crystal; space group; case; method; V/N [Å3/atom]
Zn3MgO4; I-42m, no. 121; biaxially strained by +3% in the (001) plane; rigid-ion Morse (force field); 11.8